the gas-phase reaction Hf(CH3O)(MeCp)2(CH3) + Si(NH2)4 → Hf(NHSi(NH2)3)(CH3O)(MeCp)2 + CH4, second reactant: a molecular model of an amino group; surface modeled: silicon nitride
functional: transition-state theory with Eckart tunneling on PW6B95-D3(BJ)//ωB97X-D3(BJ)
remark: not checked against measurements
log10 of the rate constant in cm³ molecule⁻¹ s⁻¹ (100 °C, high-pressure limit): -25.8
log10 of the rate constant in cm³ molecule⁻¹ s⁻¹ (200 °C, high-pressure limit): -23.9
log10 of the rate constant in cm³ molecule⁻¹ s⁻¹ (300 °C, high-pressure limit): -22.6
log10 of the rate constant in cm³ molecule⁻¹ s⁻¹ (400 °C, high-pressure limit): -21.6

NbF$_{5}$ + SiH$_{2}$Cl$_{2}$ → NbHF$_{4}$ + SiHCl$_{2}$F (gas-phase ligand exchange)
functional: transition-state theory with Eckart tunneling on PW6B95-D3(BJ)//ωB97X-D3(BJ)
remark: not checked against measurements
log10 of the rate constant in cm³ molecule⁻¹ s⁻¹ (100 °C, high-pressure limit): -23.2
log10 of the rate constant in cm³ molecule⁻¹ s⁻¹ (200 °C, high-pressure limit): -21.4
log10 of the rate constant in cm³ molecule⁻¹ s⁻¹ (300 °C, high-pressure limit): -20.3
log10 of the rate constant in cm³ molecule⁻¹ s⁻¹ (400 °C, high-pressure limit): -19.4

the gas-phase oxidative addition IrCl(CO)2 + HCl → IrHCl2(CO)2
functional: transition-state theory with Eckart tunneling on CCSD(T)//ωB97X-D3(BJ)
remark: the same calculation in ωB97M-V missed its lab check on rates; overstated, as the saddle lies below the reactants; may be far slower at low pressure; its basis overbinds saddles with such heavy atoms, so the barrier is probably too low
log10 of the rate constant in cm³ molecule⁻¹ s⁻¹ (100 °C, high-pressure limit): -11.0
log10 of the rate constant in cm³ molecule⁻¹ s⁻¹ (200 °C, high-pressure limit): -11.5
log10 of the rate constant in cm³ molecule⁻¹ s⁻¹ (300 °C, high-pressure limit): -11.8
log10 of the rate constant in cm³ molecule⁻¹ s⁻¹ (400 °C, high-pressure limit): -11.9

gas-phase reaction HfCp2Cl2 + Si(OH)2(OSiH3)2 → Hf(OSi(OH)(OSiH3)2)Cp2Cl + HCl, second reactant: a molecular model of a geminal silanol; surface modeled: silica
functional: transition-state theory with Eckart tunneling on PBE0-D3(BJ)//ωB97X-D3(BJ)
remark: not checked against measurements; overstated, as the saddle lies below the reactants
log10 of the rate constant in cm³ molecule⁻¹ s⁻¹ (100 °C, high-pressure limit): -16.5
log10 of the rate constant in cm³ molecule⁻¹ s⁻¹ (200 °C, high-pressure limit): -16.8
log10 of the rate constant in cm³ molecule⁻¹ s⁻¹ (300 °C, high-pressure limit): -17.1
log10 of the rate constant in cm³ molecule⁻¹ s⁻¹ (400 °C, high-pressure limit): -17.2

gas-phase reaction Mo(N(CH3)2)4 + cyclo[CH2SiH2CH2SiH2] → Mo(CH2SiH2CH2SiH2N(CH3)2)(N(CH3)2)3, second reactant: a molecular model of a carbosilane ring of two Si; surface modeled: a low-k organosilicate
functional: transition-state theory with Eckart tunneling on ωB97M-V//ωB97X-D3(BJ)
remark: not checked against measurements; another of the model's groups binds in the highest saddle, which may lie too low
log10 of the rate constant in cm³ molecule⁻¹ s⁻¹ (100 °C, high-pressure limit): -24.5
log10 of the rate constant in cm³ molecule⁻¹ s⁻¹ (200 °C, high-pressure limit): -22.8
log10 of the rate constant in cm³ molecule⁻¹ s⁻¹ (300 °C, high-pressure limit): -21.6
log10 of the rate constant in cm³ molecule⁻¹ s⁻¹ (400 °C, high-pressure limit): -20.8

homogeneous gas reaction InF$_{3}$ + H → InF$_{2}$ + HF (abstraction by H)
functional: transition-state theory with Eckart tunneling on ωB97M-V//ωB97X-D3(BJ)
remark: overstated, as the saddle lies below the reactants
log10 of the rate constant in cm³ molecule⁻¹ s⁻¹ (100 °C, high-pressure limit): -10.7
log10 of the rate constant in cm³ molecule⁻¹ s⁻¹ (200 °C, high-pressure limit): -10.6
log10 of the rate constant in cm³ molecule⁻¹ s⁻¹ (300 °C, high-pressure limit): -10.5
log10 of the rate constant in cm³ molecule⁻¹ s⁻¹ (400 °C, high-pressure limit): -10.4

gas-phase protolysis Si(CH3)3(N(CH3)2) + HCOOH → Si(CH3)2(N(CH3)2)(OCHO) + CH4
functional: transition-state theory with Eckart tunneling on r²SCAN-D4//ωB97X-D3(BJ)
remark: the same calculation in ωB97M-V missed its lab check on rates
log10 of the rate constant in cm³ molecule⁻¹ s⁻¹ (100 °C, high-pressure limit): -34.7
log10 of the rate constant in cm³ molecule⁻¹ s⁻¹ (200 °C, high-pressure limit): -30.7
log10 of the rate constant in cm³ molecule⁻¹ s⁻¹ (300 °C, high-pressure limit): -28.1
log10 of the rate constant in cm³ molecule⁻¹ s⁻¹ (400 °C, high-pressure limit): -26.2

silyl-transfer reaction SnCl$_{4}$ + SiH$_{4}$ → Sn(SiH$_{3}$)Cl$_{3}$ + HCl in the gas phase
functional: transition-state theory with Eckart tunneling on ωB97M-V//ωB97X-D3(BJ)
remark: not checked against measurements
log10 of the rate constant in cm³ molecule⁻¹ s⁻¹ (100 °C, high-pressure limit): -41.0
log10 of the rate constant in cm³ molecule⁻¹ s⁻¹ (200 °C, high-pressure limit): -35.0
log10 of the rate constant in cm³ molecule⁻¹ s⁻¹ (300 °C, high-pressure limit): -31.0
log10 of the rate constant in cm³ molecule⁻¹ s⁻¹ (400 °C, high-pressure limit): -28.1

silyl-transfer reaction ZnCl$_{2}$ + SiHCl$_{3}$ → Zn(SiCl$_{3}$)Cl + HCl in the gas phase
functional: transition-state theory with Eckart tunneling on PW6B95-D3(BJ)//ωB97X-D3(BJ)
remark: not checked against measurements
log10 of the rate constant in cm³ molecule⁻¹ s⁻¹ (100 °C, high-pressure limit): -37.7
log10 of the rate constant in cm³ molecule⁻¹ s⁻¹ (200 °C, high-pressure limit): -32.4
log10 of the rate constant in cm³ molecule⁻¹ s⁻¹ (300 °C, high-pressure limit): -29.0
log10 of the rate constant in cm³ molecule⁻¹ s⁻¹ (400 °C, high-pressure limit): -26.5

silyl-transfer reaction Al(CH$_{3}$)$_{2}$Cl + SiHCl$_{3}$ → Al(SiCl$_{3}$)(CH$_{3}$)Cl + CH$_{4}$ in the gas phase
functional: transition-state theory with Eckart tunneling on PBE0-D3(BJ)//ωB97X-D3(BJ)
remark: not checked against measurements
log10 of the rate constant in cm³ molecule⁻¹ s⁻¹ (100 °C, high-pressure limit): -29.9
log10 of the rate constant in cm³ molecule⁻¹ s⁻¹ (200 °C, high-pressure limit): -26.8
log10 of the rate constant in cm³ molecule⁻¹ s⁻¹ (300 °C, high-pressure limit): -24.7
log10 of the rate constant in cm³ molecule⁻¹ s⁻¹ (400 °C, high-pressure limit): -23.2

addition reaction MoO$_{2}$I$_{2}$ + SiH$_{2}$Cl$_{2}$ → MoO(SiH$_{2}$ClO)ClI$_{2}$ in the gas phase
functional: transition-state theory with Eckart tunneling on CCSD(T)//ωB97X-D3(BJ)
remark: not checked against measurements; may be far slower at low pressure; its basis overbinds saddles with such heavy atoms, so the barrier is probably too low
log10 of the rate constant in cm³ molecule⁻¹ s⁻¹ (100 °C, high-pressure limit): -27.0
log10 of the rate constant in cm³ molecule⁻¹ s⁻¹ (200 °C, high-pressure limit): -24.5
log10 of the rate constant in cm³ molecule⁻¹ s⁻¹ (300 °C, high-pressure limit): -22.9
log10 of the rate constant in cm³ molecule⁻¹ s⁻¹ (400 °C, high-pressure limit): -21.8

NbCl$_{5}$ + Al(C$_{2}$H$_{5}$)$_{3}$ → Nb(C$_{2}$H$_{5}$)Cl$_{4}$ + Al(C$_{2}$H$_{5}$)$_{2}$Cl (gas-phase ligand exchange)
functional: transition-state theory with Eckart tunneling on r²SCAN-D4//ωB97X-D3(BJ)
remark: not checked against measurements; in ωB97M-V at 300 °C it's limited by collisions, so only an upper bound; overstated, as the saddle lies below the reactants
log10 of the rate constant in cm³ molecule⁻¹ s⁻¹ (100 °C, high-pressure limit): -9.6
log10 of the rate constant in cm³ molecule⁻¹ s⁻¹ (200 °C, high-pressure limit): -9.8
log10 of the rate constant in cm³ molecule⁻¹ s⁻¹ (300 °C, high-pressure limit): -10.5
log10 of the rate constant in cm³ molecule⁻¹ s⁻¹ (400 °C, high-pressure limit): -11.2

addition reaction MoO$_{2}$F$_{2}$ + HCHO → Mo(HCOO)(OH)F$_{2}$ in the gas phase
functional: transition-state theory with Eckart tunneling on PW6B95-D3(BJ)//ωB97X-D3(BJ)
remark: not checked against measurements; needs a change of spin, so may be far slower; may be far slower at low pressure
log10 of the rate constant in cm³ molecule⁻¹ s⁻¹ (100 °C, singlet path, high-pressure limit): -38.9
log10 of the rate constant in cm³ molecule⁻¹ s⁻¹ (200 °C, singlet path, high-pressure limit): -34.3
log10 of the rate constant in cm³ molecule⁻¹ s⁻¹ (300 °C, singlet path, high-pressure limit): -31.1
log10 of the rate constant in cm³ molecule⁻¹ s⁻¹ (400 °C, singlet path, high-pressure limit): -28.7

the gas-phase ligand exchange MoOCl4 + AlH3 → MoH(O)Cl3 + AlH2Cl
functional: transition-state theory with Eckart tunneling on r²SCAN-D4//ωB97X-D3(BJ) (ωB97X-V for some structures)
remark: not checked against measurements; in ωB97M-V at 300 °C it's limited by collisions, so only an upper bound; overstated, as the saddle lies below the reactants
log10 of the rate constant in cm³ molecule⁻¹ s⁻¹ (100 °C, high-pressure limit): -9.4
log10 of the rate constant in cm³ molecule⁻¹ s⁻¹ (200 °C, high-pressure limit): -9.3
log10 of the rate constant in cm³ molecule⁻¹ s⁻¹ (300 °C, high-pressure limit): -9.3
log10 of the rate constant in cm³ molecule⁻¹ s⁻¹ (400 °C, high-pressure limit): -9.2

the gas-phase reaction Hf(CH3O)3Cp + cyclo[NHSiH2NHSiH2] → Hf(cyclo[NSiH2NHSiH2])(CH3O)3 + CpH, second reactant: a molecular model of a silazane ring of two Si; surface modeled: silicon nitride
functional: transition-state theory with Eckart tunneling on ωB97M-V//ωB97X-D3(BJ)
remark: not checked against measurements; a structure keeps a stray imaginary mode
log10 of the rate constant in cm³ molecule⁻¹ s⁻¹ (100 °C, high-pressure limit): -29.2
log10 of the rate constant in cm³ molecule⁻¹ s⁻¹ (200 °C, high-pressure limit): -26.4
log10 of the rate constant in cm³ molecule⁻¹ s⁻¹ (300 °C, high-pressure limit): -24.5
log10 of the rate constant in cm³ molecule⁻¹ s⁻¹ (400 °C, high-pressure limit): -23.1

gas-phase ligand exchange Cu(iPr-amd) + AlCl3 → CuCl + Al(iPr-amd)Cl2, iPr-amd: N,N'-diisopropylacetamidinate
functional: transition-state theory with Eckart tunneling on ωB97M-V//ωB97X-D3(BJ)
remark: not checked against measurements; in ωB97M-V at 300 °C it's limited by collisions, so only an upper bound; overstated, as the saddle lies below the reactants; the pair may be trapped as a complex
log10 of the rate constant in cm³ molecule⁻¹ s⁻¹ (100 °C, high-pressure limit): -9.6
log10 of the rate constant in cm³ molecule⁻¹ s⁻¹ (200 °C, high-pressure limit): -9.6
log10 of the rate constant in cm³ molecule⁻¹ s⁻¹ (300 °C, high-pressure limit): -9.5
log10 of the rate constant in cm³ molecule⁻¹ s⁻¹ (400 °C, high-pressure limit): -9.5